Computed values

* trigonal ordered TiTa₀.₅Nb₀.₅N₂ [P3m1]: PBEsol energy of formation -1.17 eV per atom
* orthorhombic ordered Ga₀.₂Al₀.₈N [Imm2]: N12 energy of formation -1.09 eV per atom
* gamma-H4NBr [P4/nmm]: HSE06+D3 calculated band gap 5.67 eV
* trigonal Ca₃Li₂P₄Zn₂ [P-3m1]: mBEEF hole mass (harmonic mean over directions) 0.330 m_e